MACE-MPA-0 (machine-learned potential) run on CoZnTe2 (cobalt zinc telluride) (space group P-4m2, no. 115) finished: elastic Debye temperature θD = 206.3 K
DFT (PBEsol) run on Al3As2GaP2 (space group Pm, no. 6) (remark: without LO-TO splitting) finished: highest optical phonon frequency at Γ = 420 cm-1
DFT (r2SCAN) run on Fe5Co2MnNi2 (space group P4/mmm) finished: magnetic moment = 2.3 μB/atom
DFT (LDA) run on Ge3Ir4Si (space group Pm, no. 6) finished: heat of formation = -0.4 eV atom⁻¹